Q: What does r2SCAN meta-GGA give for Mn5Co3 [P4/mmm, tetragonal]?
A: The maximum atomic magnetic moment μ_max is 3.39 μ_B, the magnetization is 0.49 T, the abs(P(E_F)) is 68 % and the energy gain of the FM state over the most stable alternative spin configuration is -138 meV per magnetic atom.

Q: What does r2SCAN+U give for Cu3Mo2O8(OH)2 [P-1, triclinic] (remark: the magnetic order is undecided)?
A: The maximum atomic magnetic moment μ_max is 0.75 μ_B, the magnetization is 0.17 T and the energy gain of the FM state over the most stable alternative spin configuration is 0.0 meV per magnetic atom.

Q: What does r2SCAN meta-GGA give for LaNi3Rh2 [P6/mmm, hexagonal]?
A: The maximum atomic magnetic moment μ_max is 0.71 μ_B, the magnetization is 0.37 T, the abs(P(E_F)) is 40 % and the energy gain of the FM state over the most stable alternative spin configuration is 21 meV per magnetic atom.

Task: estimate the r2SCAN+U result for NiAsO3 [P21/c, monoclinic].
Answer: maximum atomic magnetic moment μ_max 1.70 μ_B, magnetization 0.00 T and energy gain of the FM state over the most stable alternative spin configuration -6 meV per magnetic atom

Task: estimate the r2SCAN meta-GGA result for Nb3Fe3Be2B [P-62m].
Answer: maximum atomic magnetic moment μ_max 1.74 μ_B, magnetization 0.00 T, abs(P(E_F)) 0.00 % and energy gain of the FM state over the most stable alternative spin configuration -177 meV per magnetic atom

Q: What does r2SCAN+U give for Ca2MnTaO6 [P21/m, monoclinic]?
A: The maximum atomic magnetic moment μ_max is 3.39 μ_B, the magnetization is 0.00 T and the energy gain of the FM state over the most stable alternative spin configuration is -3 meV per magnetic atom.

Q: What does r2SCAN meta-GGA give for TiNiPt6 [P4/mmm, tetragonal]?
A: The maximum atomic magnetic moment μ_max is 1.19 μ_B and the energy gain of the FM state over the most stable alternative spin configuration is -70 meV per magnetic atom.

Q: What does r2SCAN meta-GGA give for BaV3O8 [Cm, monoclinic] (remark: the magnetic order is undecided)?
A: The maximum atomic magnetic moment μ_max is 0.60 μ_B, the magnetization is 0.08 T and the energy gain of the FM state over the most stable alternative spin configuration is 0.0 meV per magnetic atom.

Q: What does r2SCAN meta-GGA give for 6H-BaTcO3 [P63/mmc]?
A: The maximum atomic magnetic moment μ_max is 1.46 μ_B, the magnetization is 0.00 T and the energy gain of the FM state over the most stable alternative spin configuration is -307 meV per magnetic atom.

Q: What does r2SCAN meta-GGA give for Hf3Co4Si4 [Immm]?
A: The maximum atomic magnetic moment μ_max is 0.56 μ_B, the magnetization is 0.15 T, the abs(P(E_F)) is 1 % and the energy gain of the FM state over the most stable alternative spin configuration is 6 meV per magnetic atom.

Task: estimate the r2SCAN+U result for Fe2P2O7 [P21/c].
Answer: maximum atomic magnetic moment μ_max 3.44 μ_B, magnetization 0.00 T and energy gain of the FM state over the most stable alternative spin configuration -2 meV per magnetic atom

Q: What does r2SCANh give for AgPbF6 [P-1, triclinic]?
A: The maximum atomic magnetic moment μ_max is 0.64 μ_B, the magnetization is 0.00 T and the energy gain of the FM state over the most stable alternative spin configuration is -3 meV per magnetic atom.

Task: estimate the r2SCAN meta-GGA result for ScFeGe2 [Pbam, orthorhombic].
Answer: maximum atomic magnetic moment μ_max 2.39 μ_B, magnetization 0.00 T, abs(P(E_F)) 0.00 % and energy gain of the FM state over the most stable alternative spin configuration -33 meV per magnetic atom

Task: estimate the r2SCAN meta-GGA result for Sm2PtGe2 [C2/m, monoclinic] (remark: 4f moments left out; the magnetic order is undecided).
Answer: maximum atomic magnetic moment μ_max 0.07 μ_B, magnetization 0.02 T, abs(P(E_F)) 30 % and energy gain of the FM state over the most stable alternative spin configuration 2 meV per magnetic atom

Task: estimate the DFT (PBEsol) result for ErCr4Al8 [I4/mmm, tetragonal] (remark: 4f moments left out).
Answer: maximum atomic magnetic moment μ_max 1.55 μ_B, magnetization 0.00 T, abs(P(E_F)) 0.00 % and energy gain of the FM state over the most stable alternative spin configuration -20 meV per magnetic atom

Q: What does r2SCAN meta-GGA give for Hf3MnN [Cmcm, orthorhombic]?
A: The maximum atomic magnetic moment μ_max is 3.44 μ_B, the magnetization is 0.00 T, the abs(P(E_F)) is 0.00 % and the energy gain of the FM state over the most stable alternative spin configuration is -55 meV per magnetic atom.

Task: estimate the r2SCAN meta-GGA result for Sc2Ti3Si4 [Pnma] (remark: the magnetic order is undecided).
Answer: maximum atomic magnetic moment μ_max 0.38 μ_B, magnetization 0.09 T, abs(P(E_F)) 17 % and energy gain of the FM state over the most stable alternative spin configuration 4 meV per magnetic atom

Task: estimate the r2SCAN+U result for Li2CrF6 [P21/c] (remark: the magnetic order is undecided).
Answer: maximum atomic magnetic moment μ_max 1.64 μ_B, magnetization 0.25 T and energy gain of the FM state over the most stable alternative spin configuration 1 meV per magnetic atom

Q: What does r2SCAN meta-GGA give for MnFe3Ga [P21/m, monoclinic]?
A: The maximum atomic magnetic moment μ_max is 3.38 μ_B, the magnetization is 2.05 T, the abs(P(E_F)) is 28 % and the energy gain of the FM state over the most stable alternative spin configuration is 71 meV per magnetic atom.

Task: estimate the r2SCAN meta-GGA result for Li2Ni(CO3)2 [P21/c, monoclinic] (remark: the magnetic order is undecided).
Answer: maximum atomic magnetic moment μ_max 1.64 μ_B, magnetization 0.21 T and energy gain of the FM state over the most stable alternative spin configuration 0.0 meV per magnetic atom

Task: estimate the r2SCAN+U+rVV10 result for Ca2V3O8 [C2/m, monoclinic] (remark: the magnetic order is undecided).
Answer: maximum atomic magnetic moment μ_max 0.81 μ_B, magnetization 0.23 T and energy gain of the FM state over the most stable alternative spin configuration 0.0 meV per magnetic atom

Q: What does DFT (PBEsol) give for CaNi5 [P6/mmm] (remark: the magnetic order is undecided)?
A: The maximum atomic magnetic moment μ_max is 0.48 μ_B, the magnetization is 0.30 T, the abs(P(E_F)) is 42 % and the energy gain of the FM state over the most stable alternative spin configuration is 3 meV per magnetic atom.

Q: What does r2SCANh give for Ruddlesden–Popper Sr3V2O7 [I4/mmm, tetragonal]?
A: The maximum atomic magnetic moment μ_max is 0.75 μ_B, the magnetization is 0.00 T and the energy gain of the FM state over the most stable alternative spin configuration is -60 meV per magnetic atom.

Q: What does r2SCAN meta-GGA give for Sc2Fe3Ir [R-3m]?
A: The maximum atomic magnetic moment μ_max is 2.75 μ_B, the magnetization is 0.84 T, the abs(P(E_F)) is 29 % and the energy gain of the FM state over the most stable alternative spin configuration is 176 meV per magnetic atom.